Calculated properties

At the DFT-HSE06 level, the (110) surface of CrPd3Au [C2/c] (8.6 Å film) (remark: not the ground state) shows a magnetization M of 0.8 μB per atom.